First-principles data

At the AM05 level, Y substituting for Zn in rock-salt ZnO in Fm-3m (12.5% Y) shows a calculated largest energy gap near the Fermi level of 0.704 eV and a calculated occupied-unoccupied gap of 0.000 eV. Measurements on undoped ZnO (P63mc) find a band gap of 3.2 eV (300 K).

According to r²SCAN+rVV10, Ta substituting for Ni in NiSi2 in Fm-3m (1 in 8) has a substitution energy E_sub of 3.14 eV.

At the HSE06 level, the (100) surface of α-WB in I41/amd (6.2 Å film) shows an electron work function of 4.54 eV.

According to HSE06, HfCoNiGa(110) surface in F4̄3m (d_slab = 8.5 Å) (remark: doubtful: it includes the strain energy of another functional's geometry) has a γ_surf of 2.18 J m⁻².

At the HSE06 level, a neutral gold vacancy in V₂NiAu in P4/mmm (supercell size: 32 atoms) shows an electronic density of states near the Fermi level (within about 0.4 eV) of 0.650 states/eV per atom.

At the PBEsol level, a gallium dopant on a cadmium site (next to 1 S and 3 Se) in MgCd₅S₂Se₄ in R3 (site fraction 1/10) shows a calculated largest energy gap near the Fermi level of 0.874 eV and a calculated occupied-unoccupied gap of 0.000 eV.

At the HSE06 level, RbMnVBr₆ in P312 shows a maximum spin magnetic moment on a single atom of 4.560 μB.

According to r2SCAN, Y₈PSe₄S₃ in R3̄m has a lattice constant a of 7.967 Å and a c-axis length of 19.90 Å.